Computed values

1. Sr2Ag6Al3Ga in #187: GGA-PBEsol highest Γ-point phonon frequency of the simulation cell 289.7 cm-1, enthalpy of mixing ΔH_mix from the P6/mmm end members SrAg3Ga2 and SrAg3Al2 0.757 meV per atom
2. ordered Ba0.5Sr0.5Ga in #123: PET-MAD-S 1.6 (machine-learned potential) (remark: without LO-TO splitting) maximum zone-center phonon frequency (no LO-TO splitting) 141 cm-1
3. SrHg3F8 in Pm-3m: GGA-PBEsol (remark: doubtful: the cell and its end members may not have kept one structure) enthalpy of mixing ΔH_mix from the Fm-3m end members SrF2 and HgF2 5.809 meV per atom
4. BaBi2O4 in #166: r2SCAN+D3(BJ) calculated E_g 2.60 eV
5. ordered Sn0.25Ge0.125Si0.625 in #156, (0001) in-plane biaxial strain of -1.6%: HISS+SOC (remark: doubtful) calculated minimum direct energy gap 0.599 eV
6. In3AsS2Se4 in #8, constrained to the Sb3AsS2Se4 lattice: r2SCAN+D3(BJ) calculated minimum direct energy gap 0.885 eV
7. YLuNb2O8 in C2: LDA (remark: doubtful) m_e* 1.42 m₀
8. GdPd2In in #225: r²SCAN lowest optical phonon frequency at Γ (imaginary shown as negative) 68.66 cm-1
9. CdLuAsS in #160: GGA-PBEsol volume 27.8 A^3/atom
10. gamma′-Ni3Al in Pm-3m, -0.8% biaxial strain in the (001) plane: HSE calculated E_g 0.00 eV; vs experiment: unstrained Ni3Al (Cu3Au type, Pm-3m): band gap = 0 eV (a metal, no gap)
11. InGe in #123: r²SCAN density 6.976 g/cm3, mean NN distance 3.099 angstrom, lattice parameter a 3.323 angstrom, lattice parameter c 4.042 angstrom, mean Ge-site bond distance (CN = 12) 3.174 angstrom
12. PbZnS2 in #31: PET-OMAD-S (machine-learned potential) volume 23.9 A^3/atom
13. Sn2Si2Ge in R3m: GGA-PBEsol lowest optical phonon frequency at Γ (imaginary shown as negative) 35.08 cm-1
14. D022-TiGa3 in #139: GGA-PBEsol density of states within about 0.2 eV of the Fermi energy 0.358 states/eV per atom, average Fermi velocity 5.540 10⁵ m/s, Voigt–Reuss–Hill shear modulus 83.02 GPa, VRH Young's modulus 200.2 GPa, single-crystal elastic constant C11 208.8 GPa, single-crystal elastic constant C12 91.35 GPa
15. Cs2LiAg3Cl4I2 in #1: GGA-PBEsol calculated E_g 2.59 eV
16. Sc2In2AlN5 in R-3m, at 3 GPa: HSE calculated minimum direct energy gap 3.084 eV